DFT results

| Compound | Symmetry | Case | Theory | Remark | net magnetic moment μ [Bohr magnetons per atom] |
|---|---|---|---|---|---|
| CsTiCl₃ | P6₃/mmc, hexagonal | -1.5% biaxial strain in the (0001) plane | RPBE | doubtful | 0.24 |